Calculated properties

crystal & symmetry & case & method & remark & Zr-91 spin-dipolar hyperfine constant A$_{dip}$ (A∥ = A$_{iso}$ + 2A_dip) [MHz] \\
\hline
monoclinic ZrO$_{2}$ & P2$_{1}$/c & Hf$_{\mathrm{Zr}}$–Cl$_{\mathrm{O}}$ center, charge 0, spin 1/2, on the O site with 3 Zr at a mean 2.09 Å, about C1 symmetry, nucleus: Zr with 6 O at 2.10 to 2.27 Å and 1 Cl at 2.44 Å, with the most spin & DD-PBE0 on HSE06 geometries & hardly checked against measurements for such a metal; the orbital term is left out, and may be large; the isotropic part lacks core polarization & -10.4 \\